PBEsol run on ScAl₅N₆ [No. 12], (010) face, t_film = 8.8 Å finished: ionization energy = 4.7 eV
PBE+D3(BJ) run on BiPTa₂O₄S₄ [No. 8] (remark: doubtful) finished: mean electron effective mass = 1.17 m_e
PBEsol run on NaTh₃ [No. 221], K_Na, sublattice concentration 1/8 finished: density of states within about 0.4 eV of the Fermi level = 1.464 states/eV per atom
TPSS run on HfZr2TiN4 [P4/mmm] finished: density of states within about 0.4 eV of the Fermi level = 0.391 states/eV per atom
optB88-vdW run on Hf₃S₅Se [No. 8], 2D slab, 2-layer finished: electron affinity = 5.4 eV
MACE-MPA-0+D3(BJ) (machine-learned potential) run on Janus SnSSe [P3m1], Cl substituting for S, 1 in 9 finished: substitution energy = -0.7 eV
PET-MAD-S 1.6 (machine-learned potential) run on ordered Hg₀.₄Zn₀.₆S₀.₈Se₀.₂ [No. 8], Se_S× (next to 1 Hg and 3 Zn), supercell size: 30 atoms, reference: pure elements finished: formation energy = 0.1 eV
PBEsol run on MnFeNi2 [I-4m2], (100) surface, 3.5 Å film (remark: not the ground state; doubtful) finished: density of states within about 0.2 eV of the Fermi level = 1.029 states/eV per atom
PBEsol+D3 run on Cd2I3Cl [R-3m], sheet, 2 layers finished: electron affinity = 4.0 eV
PBE run on Ni2GeSi, (010) film, about 12 Å thick (on the ordered crystal's own axes), with Ta for the outermost Ge finished: mean distance to the nearest neighbour = 2.337 Å, height between the outermost atoms = 10.28 Å, distance from a replaced site to the nearest atom of the rest of the film = 2.447 Å
HSE06@PBE run on Sn₃Se₄S₂ [No. 2] finished: calculated smallest direct gap = 1.712 eV
LAK run on ordered Sn₀.₅Ge₀.₅Se₁.₂₅S₀.₇₅, 2D slab (remark: doubtful: it includes the strain energy of another functional's geometry) finished: energy of mixing from SnGeSe4 and SnGeS4 as such sheets = -1.901 meV/atom
PBEsol run on ordered Sn₀.₂₅Ge₀.₇₅S₁.₅Se₀.₅ [No. 1] finished: transverse speed of sound in a polycrystal = 1.732 km/s, elastic Debye temperature = 194.5 K
PW91 run on Ni₄FeRu₃ [No. 166] finished: density of states within about 0.4 eV of the Fermi level = 1.413 states/eV per atom, spin polarisation near the Fermi level = -13.82 %, largest spin moment on one atom = 2.740 μB
r2SCAN run on ordered Sc₀.₈In₀.₂N [No. 71], (010) face, t_film = 6.8 Å finished: electron affinity = 2.8 eV
PBE run on LiBC₅ [No. 38], (010) face, t_film = 15.3 Å finished: work function = 5.2 eV